Computed values

| crystal | system | functional | remark | COM–sheet midplane separation [Å] | in-plane radial distance r of the center of mass from the defect center [Å] | Bader charge of the molecule's atoms together [e] | shortest interatomic distance between the molecule's hydrogen and the sheet's carbon [Å] | shortest interatomic distance between the molecule's fluorine and the sheet's carbon [Å] | F-H distance between the molecule's formerly bonded atoms [Å] |
|---|---|---|---|---|---|---|---|---|---|
| isolated HF molecule on unsupported graphene perforated by a one-ring, six-atom pore | dissociated, chemisorbed | r²SCAN+rVV10 | one such state, which may not be the lowest | 0.32 | 1.54 | -0.56 | 1.07 | 1.35 | 1.916 |